ferroelectric LiNbO3 in R3c by PBE → shear modulus (Hill average) 56.79 GPa, Young's modulus (Hill average) 144.2 GPa, elastic constant C11 185.1 GPa, elastic constant C12 58.05 GPa, elastic constant C13 60.19 GPa, elastic constant C33 216.1 GPa; vs experimental value: shear modulus = 66.2 GPa (trigonal, single crystal, 293 K, Hill average of single-crystal constants, adiabatic, resonance), Young's modulus = 170 GPa, C11 = 203 GPa (single crystal, constant field), C12 = 55 GPa (single crystal, 298 K), C13 = 75 GPa (single crystal, constant field), C33 = 245 GPa (trigonal, single crystal, 298 K)
monoclinic O10SbTa3 in Pm by MACE-MPA-0+D3(BJ) (machine-learned potential) → shear modulus (Hill average) 78.47 GPa, Young's modulus (Hill average) 207.3 GPa, Poisson's ratio (Hill average) 0.321, longitudinal speed of sound in a polycrystal 6.548 km/s, transverse speed of sound in a polycrystal 3.360 km/s, elastic Debye temperature 464.1 K
trigonal ordered AlTe0.5Se0.25S0.25 in P3m1, on the lattice of Ga4Te2SeS by PET-MAD-S 1.6+D3(BJ) (machine-learned potential) → shear modulus (Hill average) 20.40 GPa, Young's modulus (Hill average) 50.96 GPa, elastic constant C11 88.25 GPa, elastic constant C12 24.32 GPa, elastic constant C13 14.40 GPa, elastic constant C33 43.15 GPa
In3AlSb3As in Pm by PET-OMat-S (machine-learned potential) → shear modulus (Hill average) 21.50 GPa, Young's modulus (Hill average) 55.08 GPa
orthorhombic ordered Ta0.5Nb0.5P in Imm2 by LDA → shear modulus (Hill average) 119.9 GPa, Young's modulus (Hill average) 304.6 GPa, Poisson's ratio (Hill average) 0.270, longitudinal speed of sound in a polycrystal 6.458 km/s, transverse speed of sound in a polycrystal 3.623 km/s, elastic Debye temperature 483.9 K
tetragonal ordered Ge0.9Si0.1 in I-4m2 by PET-OMAD-S (machine-learned potential) → shear modulus (Hill average) 41.05 GPa, Young's modulus (Hill average) 102.2 GPa, elastic constant C11 128.0 GPa, elastic constant C12 25.99 GPa, elastic constant C13 46.99 GPa, elastic constant C33 105.6 GPa
orthorhombic ordered Ga0.5Al0.5Sb in Ima2 by PET-OMat-S (machine-learned potential) → shear modulus (Hill average) 29.15 GPa, Young's modulus (Hill average) 72.68 GPa, highest zone-centre vibration of the computed cell 317.7 cm⁻¹, energy relative to the P-4m2 order -0.376 meV/atom
orthorhombic B2CoNi3 in Fmm2 by PET-OMat-S (machine-learned potential) → shear modulus (Hill average) 101.1 GPa, Young's modulus (Hill average) 268.1 GPa, Poisson's ratio (Hill average) 0.326, longitudinal speed of sound in a polycrystal 6.919 km/s, transverse speed of sound in a polycrystal 3.517 km/s, elastic Debye temperature 570.8 K
cubic Au7Ta in Im-3m by EAM (force field) (remark: doubtful: the cell is unstable against strain in DFT) → shear modulus (Hill average) 17.79 GPa, Young's modulus (Hill average) 51.40 GPa, elastic constant C11 155.6 GPa, elastic constant C12 154.2 GPa, elastic constant C44 56.10 GPa
rhombohedral ordered HgSe0.5Te0.5 in R3m by PET-OMat-S (machine-learned potential) → shear modulus (Hill average) 14.39 GPa, Young's modulus (Hill average) 38.13 GPa, elastic constant C11 59.45 GPa, elastic constant C12 26.38 GPa, elastic constant C13 22.39 GPa, elastic constant C33 65.17 GPa
monoclinic Al5CoCu3 in P2/m by SevenNet-0 (machine-learned potential) → shear modulus (Hill average) 27.11 GPa, Young's modulus (Hill average) 73.58 GPa, Poisson's ratio (Hill average) 0.357, longitudinal speed of sound in a polycrystal 5.157 km/s, transverse speed of sound in a polycrystal 2.431 km/s, elastic Debye temperature 326.9 K
cubic PbTiO3 in Pm-3m by PBEsol → shear modulus (Hill average) 98.77 GPa, Young's modulus (Hill average) 252.5 GPa, elastic constant C11 318.1 GPa, elastic constant C12 126.0 GPa, elastic constant C44 100.6 GPa; vs experimental value: C11 = 234 GPa (cubic paraelectric, 783 K), C44 = 62 GPa (cubic paraelectric, 783 K); PbTiO3 (P4mm): Young's modulus = 81 GPa (298 K)